Relaxed structures from a DFT study of the etch step (*NH)2(*O)Si(OH) + H2O(g) + H2O(g) → (*NH)2Si(OH)2 + *OH + H2O(g) (H2O breaking the Si-O back bond, with a second H2O as the proton's relay) on amorphous Si2N2O with 1.7 NH2, 3.4 OH and 3.4 NH per nm²

They can include metastable forms, forms that only their symmetry keeps from distorting, and reference structures, such as a clean host or a free molecule. Many lattices were held, and may come from another functional. Learned potentials proposed many of the starting structures, and made any amorphous part.

A slab (28 H, 38 N, 20 O and 35 Si atoms), relaxed in r2SCAN+rVV10 with the first 43 atoms held:
121
Lattice="10.922 0 0 0.0679 10.7905 0 0 0 27.5" pbc="T T F"
H 0.708 9.594 6
H 10.115 7.177 6.79
N 0.896 10.101 6.853
H 7.609 5.787 6.981
H 4.85 7.588 7.139
H 3.106 3.447 7.18
H 0.412 4.178 7.151
H 6.426 8.573 7.28
H 3.903 5.499 7.486
H 7.761 3.693 7.649
O 9.733 1.228 7.785
H 4.053 0.94 7.923
N 7.094 8.241 7.956
Si 10.594 10.637 7.956
N 2.712 3.195 8.079
Si 4.576 6.609 8.206
Si 7.427 6.565 8.23
Si 10.137 7.73 8.165
N 9.49 9.339 8.226
N 7.232 0.273 8.261
Si 1.631 9.395 8.302
H 3.095 9.39 8.338
N 7.762 3.069 8.437
Si 1.142 3.917 8.402
H 6.286 0.528 8.525
Si 8.35 1.501 8.583
N 0.922 7.84 8.628
Si 3.59 1.934 8.909
Si 7.85 9.495 8.861
N 6.018 6.035 9.082
N 8.939 6.819 9.06
N 0.775 10.541 9.269
N 3.588 7.161 9.469
O 0.424 2.97 9.571
N 1.164 5.246 9.554
Si 1.85 6.815 9.665
O 4.874 2.335 9.835
O 2.588 1.441 10.069
Si 8.107 3.356 10.133
N 8.503 1.684 10.305
N 9.365 4.446 10.44
Si 9.002 6.091 10.548
Si 0.161 4.258 10.594
Si 1.461 0.436 10.607
N 7.657 9.656 10.609
Si 6.165 5.467 10.731
N 6.687 3.829 10.955
Si 3.832 7.17 11.19
Si 7.764 0.537 11.254
Si 5.565 2.566 11.292
O 10.337 6.615 11.284
N 2.102 7.255 11.348
O 2.455 10.034 11.274
N 7.524 6.317 11.394
O 4.796 5.885 11.499
N 0.432 1.037 11.883
N 6.26 1.102 11.961
Si 1.814 8.779 12.073
N 0.143 9.109 12.088
O 4.385 8.358 12.157
O 4.591 3.36 12.299
N 0.428 4.016 12.315
Si 7.959 9.207 12.314
N 8.798 10.726 12.534
Si 10.431 7.638 12.551
Si 10.464 10.614 12.68
Si 0.838 2.415 12.857
Si 8.012 6.419 13.037
N 8.835 7.922 12.983
N 2.451 2.221 13.329
Si 5.919 0.173 13.449
N 6.627 9.323 13.401
Si 3.682 3.366 13.61
Si 10.741 5.065 13.694
N 8.988 5.15 13.729
N 0.37 6.727 13.693
N 2.311 8.667 13.727
Si 3.986 8.964 13.677
N 4.306 10.671 13.762
O 3.162 4.811 14.111
O 10.894 2.156 14.247
N 6.911 6.465 14.324
O 10.712 10.484 14.318
Si 3.246 1.122 14.42
O 6.6 1.003 14.685
O 6.746 3.716 14.739
Si 6.444 8.104 14.708
Si 1.371 7.657 14.773
N 4.364 2.415 14.89
Si 7.71 5.007 14.958
N 4.78 8.199 14.973
N 0.582 4.564 15.15
Si 0.327 0.903 15.231
Si 6.031 2.38 15.356
H 4.276 7.426 15.406
H 10.893 9.191 15.41
N 2.007 0.678 15.519
H 0.314 3.665 15.523
Si 2.22 4.998 15.46
N 2.325 6.661 15.796
O 0.47 8.485 15.857
H 8.24 8.594 15.95
O 7.28 8.612 16.035
H 2.269 10.758 16.218
H 3.304 3.35 16.447
N 8.372 5.022 16.531
H 9.535 1.064 16.647
H 9.377 5.157 16.578
O 10.498 1.022 16.657
O 2.775 4.122 16.719
H 2.159 6.902 16.769
N 6.405 2.303 17.012
H 8.091 4.245 17.121
O 5.421 5.067 17.176
H 4.464 5.04 17.31
H 6.3 1.421 17.493
H 6.067 3.083 17.57
H 5.784 5.807 17.713
H 7.636 6.372 17.802
H 6.955 7.72 17.762
O 7.016 6.926 18.315

A slab (28 H, 38 N, 20 O and 35 Si atoms), relaxed in r2SCAN+rVV10 with the first 43 atoms held:
121
Lattice="10.922 0 0 0.0679 10.7905 0 0 0 27.5" pbc="T T F"
H 0.708 9.594 6
H 10.115 7.177 6.79
N 0.896 10.101 6.853
H 7.609 5.787 6.981
H 4.85 7.588 7.139
H 3.106 3.447 7.18
H 0.412 4.178 7.151
H 6.426 8.573 7.28
H 3.903 5.499 7.486
H 7.761 3.693 7.649
O 9.733 1.228 7.785
H 4.053 0.94 7.923
N 7.094 8.241 7.956
Si 10.594 10.637 7.956
N 2.712 3.195 8.079
Si 4.576 6.609 8.206
Si 7.427 6.565 8.23
Si 10.137 7.73 8.165
N 9.49 9.339 8.226
N 7.232 0.273 8.261
Si 1.631 9.395 8.302
H 3.095 9.39 8.338
N 7.762 3.069 8.437
Si 1.142 3.917 8.402
H 6.286 0.528 8.525
Si 8.35 1.501 8.583
N 0.922 7.84 8.628
Si 3.59 1.934 8.909
Si 7.85 9.495 8.861
N 6.018 6.035 9.082
N 8.939 6.819 9.06
N 0.775 10.541 9.269
N 3.588 7.161 9.469
O 0.424 2.97 9.571
N 1.164 5.246 9.554
Si 1.85 6.815 9.665
O 4.874 2.335 9.835
O 2.588 1.441 10.069
Si 8.107 3.356 10.133
N 8.503 1.684 10.305
N 9.365 4.446 10.44
Si 9.002 6.091 10.548
Si 0.161 4.258 10.594
Si 1.463 0.434 10.613
N 7.665 9.662 10.612
Si 6.161 5.456 10.718
N 6.689 3.824 10.952
Si 3.83 7.158 11.198
Si 7.781 0.537 11.258
Si 5.58 2.548 11.279
O 10.329 6.616 11.293
O 2.445 10.019 11.282
N 7.513 6.314 11.37
N 2.097 7.242 11.35
O 4.797 5.875 11.48
N 0.454 1.033 11.908
N 6.279 1.098 11.955
Si 1.8 8.759 12.075
N 0.133 9.097 12.093
O 4.378 8.355 12.169
O 4.601 3.266 12.3
N 0.372 4.025 12.345
Si 7.956 9.228 12.32
N 8.812 10.735 12.543
Si 10.399 7.637 12.563
Si 10.477 10.607 12.701
Si 0.818 2.434 12.88
Si 7.961 6.433 13.012
N 8.799 7.924 12.969
Si 5.888 0.206 13.434
N 2.425 2.325 13.376
N 6.619 9.374 13.406
Si 3.692 3.455 13.6
Si 10.666 5.065 13.737
N 0.309 6.717 13.718
N 2.298 8.635 13.737
Si 3.96 8.992 13.674
O 3.452 5.017 13.771
N 8.905 5.171 13.755
N 4.271 10.715 13.751
O 10.863 2.123 14.254
N 6.811 6.506 14.257
O 10.724 10.439 14.337
Si 3.225 1.192 14.423
H 3.072 5.489 14.56
O 6.533 1.028 14.708
Si 6.436 8.149 14.682
O 6.768 3.731 14.843
Si 1.371 7.59 14.76
N 4.324 2.495 14.922
Si 7.609 5.115 14.972
N 4.767 8.266 14.987
Si 0.319 0.873 15.236
N 0.32 4.522 15.26
H 4.415 7.384 15.347
Si 5.981 2.411 15.388
N 2.003 0.688 15.516
H 10.876 3.612 15.512
H 10.858 9.054 15.563
N 2.255 6.433 15.68
O 0.55 8.4 15.932
O 7.4 8.47 15.975
H 2.285 10.724 16.162
H 2.923 6.825 16.343
H 7.378 9.379 16.288
H 2.856 3.407 16.37
Si 1.385 5.139 16.444
H 9.524 1.037 16.642
N 7.901 5.395 16.631
O 10.486 0.997 16.664
H 8.248 6.325 16.847
O 2.441 4.02 16.998
O 4.855 5.862 16.976
N 6.353 2.298 17.052
H 5.796 5.662 17.114
H 8.427 4.707 17.156
H 4.352 5.07 17.213
H 5.963 1.538 17.592
H 6.328 3.147 17.602
H 0.307 6.552 17.74
O 0.647 5.653 17.806

A slab (28 H, 38 N, 20 O and 35 Si atoms), relaxed in r2SCAN+rVV10 with the first 43 atoms held:
121
Lattice="10.922 0 0 0.0679 10.7905 0 0 0 27.5" pbc="T T F"
H 0.708 9.594 6
H 10.115 7.177 6.79
N 0.896 10.101 6.853
H 7.609 5.787 6.981
H 4.85 7.588 7.139
H 3.106 3.447 7.18
H 0.412 4.178 7.151
H 6.426 8.573 7.28
H 3.903 5.499 7.486
H 7.761 3.693 7.649
O 9.733 1.228 7.785
H 4.053 0.94 7.923
N 7.094 8.241 7.956
Si 10.594 10.637 7.956
N 2.712 3.195 8.079
Si 4.576 6.609 8.206
Si 7.427 6.565 8.23
Si 10.137 7.73 8.165
N 9.49 9.339 8.226
N 7.232 0.273 8.261
Si 1.631 9.395 8.302
H 3.095 9.39 8.338
N 7.762 3.069 8.437
Si 1.142 3.917 8.402
H 6.286 0.528 8.525
Si 8.35 1.501 8.583
N 0.922 7.84 8.628
Si 3.59 1.934 8.909
Si 7.85 9.495 8.861
N 6.018 6.035 9.082
N 8.939 6.819 9.06
N 0.775 10.541 9.269
N 3.588 7.161 9.469
O 0.424 2.97 9.571
N 1.164 5.246 9.554
Si 1.85 6.815 9.665
O 4.874 2.335 9.835
O 2.588 1.441 10.069
Si 8.107 3.356 10.133
N 8.503 1.684 10.305
N 9.365 4.446 10.44
Si 9.002 6.091 10.548
Si 0.161 4.258 10.594
Si 1.458 0.441 10.605
N 7.658 9.653 10.611
Si 6.167 5.468 10.734
N 6.688 3.829 10.954
Si 3.836 7.173 11.185
Si 7.766 0.533 11.251
Si 5.57 2.563 11.287
O 10.339 6.611 11.285
N 2.103 7.253 11.347
O 2.453 10.035 11.262
N 7.527 6.309 11.403
O 4.796 5.888 11.501
N 0.433 1.041 11.883
N 6.263 1.099 11.952
O 4.393 8.378 12.124
Si 1.811 8.781 12.056
N 0.141 9.108 12.083
O 4.595 3.354 12.296
N 0.418 4.022 12.32
Si 7.956 9.207 12.326
Si 10.429 7.637 12.55
N 8.8 10.727 12.534
Si 10.465 10.615 12.674
Si 0.831 2.422 12.86
N 8.836 7.92 12.983
Si 8.009 6.421 13.052
N 2.446 2.23 13.329
Si 5.92 0.176 13.44
N 6.625 9.33 13.411
Si 3.684 3.366 13.602
Si 3.996 8.977 13.646
Si 10.736 5.061 13.719
N 0.37 6.728 13.698
N 2.319 8.676 13.704
N 4.303 10.686 13.743
N 8.98 5.153 13.778
O 3.185 4.821 14.098
O 10.883 2.161 14.248
N 6.895 6.482 14.326
O 10.726 10.487 14.313
Si 3.244 1.128 14.415
O 6.606 1.01 14.668
Si 1.403 7.654 14.742
Si 6.445 8.126 14.749
O 6.724 3.725 14.767
N 4.36 2.418 14.89
N 4.766 8.21 14.939
Si 7.667 5.039 14.987
N 0.626 4.554 15.147
Si 0.326 0.913 15.229
H 10.953 9.236 15.328
Si 6.028 2.367 15.36
H 4.243 7.465 15.393
N 2.006 0.696 15.522
Si 2.254 5.005 15.455
H 0.302 3.719 15.609
N 2.346 6.672 15.779
O 0.51 8.529 15.819
O 7.211 8.619 16.083
H 2.209 0.014 16.246
H 3.352 3.367 16.427
H 8.03 8.208 16.426
H 9.528 0.982 16.638
N 8.024 5.104 16.636
O 10.492 0.997 16.658
O 2.873 4.169 16.711
H 2.243 6.928 16.755
H 10.236 7.901 16.816
N 6.394 2.249 17.013
H 8.656 5.811 17.003
H 8.088 4.224 17.132
O 9.428 7.599 17.3
H 6.321 1.334 17.438
H 6.045 2.979 17.635
H 4.551 4.886 17.632
H 6.065 5.258 17.563
O 5.391 4.823 18.11
H 9.454 8.028 18.16

A slab (28 H, 38 N, 20 O and 35 Si atoms), relaxed in r2SCAN+rVV10 with the first 43 atoms held:
121
Lattice="10.922 0 0 0.0679 10.7905 0 0 0 27.5" pbc="T T F"
H 0.708 9.594 6
H 10.115 7.177 6.79
N 0.896 10.101 6.853
H 7.609 5.787 6.981
H 4.85 7.588 7.139
H 3.106 3.447 7.18
H 0.412 4.178 7.151
H 6.426 8.573 7.28
H 3.903 5.499 7.486
H 7.761 3.693 7.649
O 9.733 1.228 7.785
H 4.053 0.94 7.923
N 7.094 8.241 7.956
Si 10.594 10.637 7.956
N 2.712 3.195 8.079
Si 4.576 6.609 8.206
Si 7.427 6.565 8.23
Si 10.137 7.73 8.165
N 9.49 9.339 8.226
N 7.232 0.273 8.261
Si 1.631 9.395 8.302
H 3.095 9.39 8.338
N 7.762 3.069 8.437
Si 1.142 3.917 8.402
H 6.286 0.528 8.525
Si 8.35 1.501 8.583
N 0.922 7.84 8.628
Si 3.59 1.934 8.909
Si 7.85 9.495 8.861
N 6.018 6.035 9.082
N 8.939 6.819 9.06
N 0.775 10.541 9.269
N 3.588 7.161 9.469
O 0.424 2.97 9.571
N 1.164 5.246 9.554
Si 1.85 6.815 9.665
O 4.874 2.335 9.835
O 2.588 1.441 10.069
Si 8.107 3.356 10.133
N 8.503 1.684 10.305
N 9.365 4.446 10.44
Si 9.002 6.091 10.548
Si 0.161 4.258 10.594
Si 1.459 0.441 10.605
N 7.655 9.656 10.612
Si 6.166 5.467 10.733
N 6.686 3.829 10.956
Si 3.836 7.175 11.183
Si 7.762 0.538 11.256
Si 5.558 2.572 11.296
O 10.34 6.612 11.281
N 2.104 7.254 11.346
O 2.456 10.035 11.259
N 7.526 6.312 11.4
O 4.799 5.893 11.502
N 0.438 1.042 11.886
N 6.262 1.108 11.967
O 4.397 8.379 12.121
Si 1.813 8.783 12.056
N 0.142 9.11 12.082
O 4.575 3.383 12.287
N 0.432 4.019 12.316
Si 7.958 9.205 12.324
Si 10.432 7.638 12.546
N 8.799 10.726 12.534
Si 10.466 10.618 12.675
Si 0.846 2.42 12.865
Si 8.013 6.421 13.043
N 8.838 7.918 12.983
N 2.456 2.232 13.339
N 6.629 9.312 13.412
Si 5.928 0.165 13.45
Si 3.697 3.364 13.625
Si 4.001 8.971 13.643
Si 10.754 5.062 13.702
N 8.999 5.151 13.745
N 0.378 6.728 13.688
N 2.323 8.675 13.702
N 4.312 10.674 13.743
O 3.213 4.801 14.195
O 10.895 2.156 14.251
N 6.908 6.454 14.333
O 10.725 10.489 14.313
Si 3.264 1.126 14.418
O 6.644 0.967 14.688
O 6.792 3.68 14.721
Si 1.406 7.651 14.736
Si 6.451 8.109 14.749
N 4.417 2.384 14.84
N 4.774 8.193 14.93
Si 7.717 5.002 14.951
N 0.598 4.555 15.148
Si 0.347 0.906 15.229
Si 6.055 2.347 15.327
H 10.948 9.237 15.31
N 2.022 0.676 15.513
Si 2.212 4.99 15.514
H 4.224 7.521 15.459
H 0.28 3.701 15.578
N 2.336 6.675 15.781
O 0.497 8.526 15.803
H 5.067 5.523 15.919
O 7.216 8.586 16.091
H 2.228 0.007 16.247
H 8.042 8.173 16.416
H 9.543 0.94 16.619
N 8.056 5.052 16.615
O 10.505 0.984 16.656
O 2.642 4.134 16.816
H 2.222 6.936 16.755
H 10.242 7.868 16.774
O 5.149 5.315 16.86
N 6.424 2.252 16.996
H 6.117 5.353 17.016
H 8.693 5.76 16.975
H 8.181 4.153 17.068
H 3.568 4.279 17.075
O 9.447 7.552 17.274
H 6.35 1.329 17.404
H 5.988 2.931 17.606
H 9.479 7.995 18.126

A slab (28 H, 38 N, 20 O and 35 Si atoms), relaxed in r2SCAN+rVV10 with the first 43 atoms held:
121
Lattice="10.922 0 0 0.0679 10.7905 0 0 0 27.5" pbc="T T F"
H 0.708 9.594 6
H 10.115 7.177 6.79
N 0.896 10.101 6.853
H 7.609 5.787 6.981
H 4.85 7.588 7.139
H 3.106 3.447 7.18
H 0.412 4.178 7.151
H 6.426 8.573 7.28
H 3.903 5.499 7.486
H 7.761 3.693 7.649
O 9.733 1.228 7.785
H 4.053 0.94 7.923
N 7.094 8.241 7.956
Si 10.594 10.637 7.956
N 2.712 3.195 8.079
Si 4.576 6.609 8.206
Si 7.427 6.565 8.23
Si 10.137 7.73 8.165
N 9.49 9.339 8.226
N 7.232 0.273 8.261
Si 1.631 9.395 8.302
H 3.095 9.39 8.338
N 7.762 3.069 8.437
Si 1.142 3.917 8.402
H 6.286 0.528 8.525
Si 8.35 1.501 8.583
N 0.922 7.84 8.628
Si 3.59 1.934 8.909
Si 7.85 9.495 8.861
N 6.018 6.035 9.082
N 8.939 6.819 9.06
N 0.775 10.541 9.269
N 3.588 7.161 9.469
O 0.424 2.97 9.571
N 1.164 5.246 9.554
Si 1.85 6.815 9.665
O 4.874 2.335 9.835
O 2.588 1.441 10.069
Si 8.107 3.356 10.133
N 8.503 1.684 10.305
N 9.365 4.446 10.44
Si 9.002 6.091 10.548
Si 0.161 4.258 10.594
Si 1.459 0.439 10.607
N 7.651 9.661 10.609
Si 6.164 5.468 10.732
N 6.687 3.83 10.956
Si 3.833 7.174 11.185
Si 7.762 0.542 11.259
Si 5.555 2.576 11.297
O 10.34 6.609 11.283
N 2.101 7.255 11.346
O 2.455 10.034 11.263
N 7.524 6.313 11.398
O 4.799 5.894 11.502
N 0.437 1.039 11.887
N 6.264 1.118 11.98
O 4.391 8.375 12.129
Si 1.808 8.782 12.061
N 0.137 9.111 12.073
O 4.576 3.385 12.289
N 0.437 4.016 12.316
Si 7.966 9.207 12.31
Si 10.433 7.64 12.546
N 8.798 10.727 12.533
Si 10.467 10.616 12.682
Si 0.85 2.415 12.867
Si 8.022 6.417 13.038
N 8.836 7.918 12.971
N 2.461 2.224 13.337
N 6.634 9.319 13.399
Si 5.921 0.17 13.451
Si 3.697 3.362 13.627
N 9.004 5.142 13.724
Si 10.767 5.067 13.696
N 0.372 6.736 13.693
N 2.309 8.675 13.71
Si 3.982 8.962 13.651
N 4.315 10.66 13.757
O 3.203 4.796 14.178
O 10.908 2.148 14.258
N 6.926 6.448 14.34
O 10.707 10.476 14.316
Si 3.26 1.117 14.417
O 6.638 0.945 14.724
Si 6.441 8.09 14.683
N 4.421 2.37 14.833
O 6.769 3.701 14.792
Si 1.38 7.666 14.767
Si 7.745 4.994 14.946
N 4.772 8.163 14.924
Si 0.348 0.881 15.228
N 0.601 4.567 15.15
Si 6.045 2.341 15.358
H 4.238 7.412 15.361
N 2.024 0.643 15.502
H 0.324 3.677 15.536
Si 2.229 5.002 15.511
H 10.801 9.104 15.485
N 2.356 6.684 15.779
O 0.501 8.477 15.882
O 7.324 8.573 15.995
H 7.493 9.522 16.001
H 2.285 10.71 16.187
H 9.568 1.087 16.649
N 8.317 5.015 16.559
O 10.527 1.002 16.663
H 9.252 5.382 16.699
H 2.179 6.93 16.749
O 2.635 4.133 16.802
N 6.399 2.282 17.029
H 8.203 4.137 17.059
H 3.486 4.318 17.258
H 6.241 1.395 17.49
H 7.25 6.165 17.546
H 6.598 7.55 17.53
H 5.979 3.023 17.588
O 6.544 6.696 17.985
H 5.39 5.533 18.103
O 4.878 4.684 18.214
H 4.621 4.666 19.141

A slab (28 H, 38 N, 20 O and 35 Si atoms), relaxed in r2SCAN+rVV10 with the first 43 atoms held:
121
Lattice="10.922 0 0 0.0679 10.7905 0 0 0 27.5" pbc="T T F"
H 0.708 9.594 6
H 10.115 7.177 6.79
N 0.896 10.101 6.853
H 7.609 5.787 6.981
H 4.85 7.588 7.139
H 3.106 3.447 7.18
H 0.412 4.178 7.151
H 6.426 8.573 7.28
H 3.903 5.499 7.486
H 7.761 3.693 7.649
O 9.733 1.228 7.785
H 4.053 0.94 7.923
N 7.094 8.241 7.956
Si 10.594 10.637 7.956
N 2.712 3.195 8.079
Si 4.576 6.609 8.206
Si 7.427 6.565 8.23
Si 10.137 7.73 8.165
N 9.49 9.339 8.226
N 7.232 0.273 8.261
Si 1.631 9.395 8.302
H 3.095 9.39 8.338
N 7.762 3.069 8.437
Si 1.142 3.917 8.402
H 6.286 0.528 8.525
Si 8.35 1.501 8.583
N 0.922 7.84 8.628
Si 3.59 1.934 8.909
Si 7.85 9.495 8.861
N 6.018 6.035 9.082
N 8.939 6.819 9.06
N 0.775 10.541 9.269
N 3.588 7.161 9.469
O 0.424 2.97 9.571
N 1.164 5.246 9.554
Si 1.85 6.815 9.665
O 4.874 2.335 9.835
O 2.588 1.441 10.069
Si 8.107 3.356 10.133
N 8.503 1.684 10.305
N 9.365 4.446 10.44
Si 9.002 6.091 10.548
Si 0.161 4.258 10.594
Si 1.456 0.441 10.607
N 7.651 9.658 10.616
Si 6.161 5.464 10.727
N 6.687 3.828 10.955
Si 3.833 7.178 11.19
Si 7.764 0.538 11.257
Si 5.567 2.565 11.29
O 10.334 6.607 11.295
N 2.101 7.256 11.348
O 2.447 10.034 11.27
N 7.523 6.31 11.377
O 4.795 5.891 11.497
N 0.428 1.043 11.883
N 6.265 1.108 11.971
O 4.387 8.374 12.148
Si 1.797 8.78 12.064
N 0.126 9.108 12.07
O 4.591 3.365 12.291
N 0.414 4.023 12.324
Si 7.954 9.214 12.331
N 8.795 10.732 12.541
Si 10.415 7.642 12.555
Si 10.463 10.615 12.678
Si 0.826 2.42 12.864
Si 7.993 6.41 13.018
N 8.816 7.913 12.977
N 2.444 2.237 13.326
N 6.632 9.339 13.437
Si 5.918 0.188 13.464
Si 3.676 3.38 13.595
Si 10.734 5.077 13.712
N 0.358 6.745 13.706
N 2.297 8.687 13.717
Si 3.971 8.988 13.661
N 8.974 5.164 13.763
N 4.3 10.694 13.751
O 3.165 4.832 14.083
N 6.824 6.441 14.234
O 10.894 2.153 14.26
O 10.73 10.472 14.305
Si 3.241 1.139 14.415
O 6.585 1.023 14.708
Si 6.415 8.073 14.689
Si 1.365 7.682 14.777
N 4.359 2.438 14.883
O 6.771 3.74 14.873
Si 7.681 5.081 14.982
N 4.757 8.23 14.959
Si 0.328 0.884 15.23
N 0.603 4.573 15.158
Si 6.014 2.39 15.398
Si 2.242 5.027 15.445
H 4.23 7.49 15.422
N 2.012 0.691 15.522
H 0.348 3.666 15.52
H 10.791 9.117 15.511
N 2.345 6.688 15.78
O 0.492 8.486 15.9
O 7.282 8.381 16.064
H 2.282 10.764 16.213
H 7.871 7.638 16.294
H 3.326 3.362 16.393
N 8.311 5.452 16.522
H 9.311 5.348 16.647
H 9.536 0.981 16.65
O 10.499 0.982 16.659
O 2.863 4.169 16.691
H 2.214 6.931 16.757
N 6.305 2.276 17.065
H 4.573 5.004 17.229
H 7.789 5.138 17.33
O 5.502 5.269 17.328
H 6.136 8.249 17.479
H 6.065 1.43 17.56
H 6.135 3.101 17.629
H 5.474 6.17 17.711
O 5.544 7.912 18.183
H 5.994 8.112 19.009

A slab (28 H, 38 N, 20 O and 35 Si atoms), relaxed in r2SCAN+rVV10 with the first 43 atoms held:
121
Lattice="10.922 0 0 0.0679 10.7905 0 0 0 27.5" pbc="T T F"
H 0.708 9.594 6
H 10.115 7.177 6.79
N 0.896 10.101 6.853
H 7.609 5.787 6.981
H 4.85 7.588 7.139
H 3.106 3.447 7.18
H 0.412 4.178 7.151
H 6.426 8.573 7.28
H 3.903 5.499 7.486
H 7.761 3.693 7.649
O 9.733 1.228 7.785
H 4.053 0.94 7.923
N 7.094 8.241 7.956
Si 10.594 10.637 7.956
N 2.712 3.195 8.079
Si 4.576 6.609 8.206
Si 7.427 6.565 8.23
Si 10.137 7.73 8.165
N 9.49 9.339 8.226
N 7.232 0.273 8.261
Si 1.631 9.395 8.302
H 3.095 9.39 8.338
N 7.762 3.069 8.437
Si 1.142 3.917 8.402
H 6.286 0.528 8.525
Si 8.35 1.501 8.583
N 0.922 7.84 8.628
Si 3.59 1.934 8.909
Si 7.85 9.495 8.861
N 6.018 6.035 9.082
N 8.939 6.819 9.06
N 0.775 10.541 9.269
N 3.588 7.161 9.469
O 0.424 2.97 9.571
N 1.164 5.246 9.554
Si 1.85 6.815 9.665
O 4.874 2.335 9.835
O 2.588 1.441 10.069
Si 8.107 3.356 10.133
N 8.503 1.684 10.305
N 9.365 4.446 10.44
Si 9.002 6.091 10.548
Si 0.161 4.258 10.594
Si 1.459 0.438 10.608
N 7.651 9.657 10.611
Si 6.163 5.464 10.729
N 6.687 3.827 10.954
Si 3.834 7.173 11.189
Si 7.765 0.536 11.253
Si 5.57 2.562 11.289
O 10.337 6.606 11.293
N 2.103 7.254 11.349
O 2.453 10.034 11.27
N 7.522 6.31 11.386
O 4.793 5.885 11.497
N 0.432 1.039 11.888
N 6.264 1.102 11.963
O 4.391 8.369 12.144
Si 1.807 8.78 12.067
N 0.136 9.11 12.067
O 4.6 3.352 12.303
N 0.418 4.021 12.32
Si 7.953 9.213 12.324
Si 10.419 7.647 12.548
N 8.797 10.729 12.533
Si 10.463 10.61 12.678
Si 0.83 2.418 12.864
Si 7.996 6.421 13.03
N 8.821 7.918 12.97
N 2.447 2.236 13.33
N 6.631 9.334 13.424
Si 5.923 0.179 13.452
Si 3.683 3.371 13.603
Si 10.738 5.086 13.698
N 0.356 6.753 13.704
N 2.311 8.679 13.72
Si 3.99 8.976 13.663
N 8.979 5.159 13.753
N 4.306 10.688 13.751
O 3.203 4.827 14.108
O 10.899 2.145 14.264
N 6.853 6.44 14.277
O 10.714 10.453 14.309
Si 3.236 1.125 14.413
O 6.604 1.011 14.691
Si 6.453 8.091 14.722
O 6.75 3.693 14.762
Si 1.372 7.678 14.775
N 4.346 2.426 14.902
Si 7.676 5.019 14.941
N 4.778 8.216 14.959
N 0.615 4.569 15.123
Si 0.31 0.864 15.226
Si 6.001 2.365 15.372
H 0.378 3.634 15.418
Si 2.243 5.016 15.443
H 4.249 7.472 15.409
N 2.001 0.667 15.508
H 10.754 9.059 15.529
N 2.345 6.676 15.782
O 0.509 8.482 15.912
O 7.398 8.366 16.012
H 2.269 10.726 16.183
H 3.306 3.361 16.405
H 7.53 9.262 16.389
O 10.397 0.937 16.61
N 8.204 5.048 16.571
O 2.762 4.114 16.702
H 2.191 6.909 16.757
H 8.447 5.967 16.928
H 8.843 0.211 17.008
H 10.375 1.831 17.065
N 6.254 2.293 17.052
H 9.665 3.937 17.194
H 7.572 4.572 17.211
H 6.75 1.479 17.407
O 8.083 10.622 17.381
H 0.22 3.788 17.649
H 5.537 2.6 17.691
O 10.289 3.337 17.668
H 8.363 10.215 18.207

A slab (26 H, 38 N, 19 O and 35 Si atoms), relaxed in r2SCAN+rVV10 with the first 43 atoms held:
118
Lattice="10.922 0 0 0.0679 10.7905 0 0 0 27.5" pbc="T T F"
H 0.708 9.594 6
H 10.115 7.177 6.79
N 0.896 10.101 6.853
H 7.609 5.787 6.981
H 4.85 7.588 7.139
H 3.106 3.447 7.18
H 0.412 4.178 7.151
H 6.426 8.573 7.28
H 3.903 5.499 7.486
H 7.761 3.693 7.649
O 9.733 1.228 7.785
H 4.053 0.94 7.923
N 7.094 8.241 7.956
Si 10.594 10.637 7.956
N 2.712 3.195 8.079
Si 4.576 6.609 8.206
Si 7.427 6.565 8.23
Si 10.137 7.73 8.165
N 9.49 9.339 8.226
N 7.232 0.273 8.261
Si 1.631 9.395 8.302
H 3.095 9.39 8.338
N 7.762 3.069 8.437
Si 1.142 3.917 8.402
H 6.286 0.528 8.525
Si 8.35 1.501 8.583
N 0.922 7.84 8.628
Si 3.59 1.934 8.909
Si 7.85 9.495 8.861
N 6.018 6.035 9.082
N 8.939 6.819 9.06
N 0.775 10.541 9.269
N 3.588 7.161 9.469
O 0.424 2.97 9.571
N 1.164 5.246 9.554
Si 1.85 6.815 9.665
O 4.874 2.335 9.835
O 2.588 1.441 10.069
Si 8.107 3.356 10.133
N 8.503 1.684 10.305
N 9.365 4.446 10.44
Si 9.002 6.091 10.548
Si 0.161 4.258 10.594
Si 1.462 0.437 10.611
N 7.661 9.661 10.618
Si 6.161 5.457 10.719
N 6.689 3.824 10.953
Si 3.835 7.169 11.194
Si 7.777 0.538 11.257
Si 5.578 2.549 11.283
O 10.331 6.613 11.293
N 2.101 7.246 11.349
O 2.447 10.027 11.281
N 7.513 6.316 11.37
O 4.8 5.885 11.485
N 0.452 1.037 11.901
N 6.274 1.096 11.955
Si 1.8 8.765 12.066
N 0.132 9.099 12.082
O 4.386 8.377 12.15
O 4.602 3.277 12.302
N 0.38 4.021 12.34
Si 7.955 9.234 12.334
N 8.814 10.74 12.542
Si 10.397 7.641 12.556
Si 10.478 10.609 12.692
Si 0.823 2.428 12.88
Si 7.955 6.433 13.013
N 8.8 7.923 12.969
N 2.43 2.313 13.372
N 6.635 9.389 13.443
Si 5.912 0.228 13.462
Si 3.689 3.453 13.604
Si 10.675 5.066 13.712
N 8.915 5.17 13.734
N 0.315 6.723 13.711
N 2.308 8.646 13.725
Si 3.974 9.006 13.662
O 3.438 5.018 13.78
N 4.294 10.72 13.795
O 10.868 2.117 14.257
N 6.83 6.501 14.276
O 10.746 10.432 14.321
Si 3.232 1.203 14.447
H 3.027 5.451 14.573
O 6.571 1.104 14.683
Si 1.383 7.601 14.739
Si 6.446 8.149 14.708
N 4.316 2.512 14.93
O 6.686 3.819 14.938
N 4.75 8.195 14.95
Si 7.671 5.111 14.991
H 4.392 7.252 15.072
Si 0.32 0.863 15.238
N 0.333 4.522 15.227
Si 5.964 2.433 15.414
N 2.004 0.709 15.539
H 10.927 3.595 15.466
H 10.865 9.065 15.553
N 2.251 6.442 15.693
O 0.552 8.403 15.918
O 7.335 8.57 16.015
H 2.293 10.789 16.229
H 2.863 6.888 16.374
Si 1.253 5.237 16.47
H 7.639 7.813 16.534
N 8.206 5.351 16.586
H 9.524 0.854 16.653
O 10.483 0.942 16.663
H 2.596 3.461 16.702
H 9.174 5.603 16.763
N 6.282 2.219 17.077
O 2.149 4.125 17.244
H 7.909 4.673 17.276
H 6.29 1.27 17.424
H 0.23 6.905 17.456
O 0.347 5.96 17.628
H 5.839 2.826 17.753
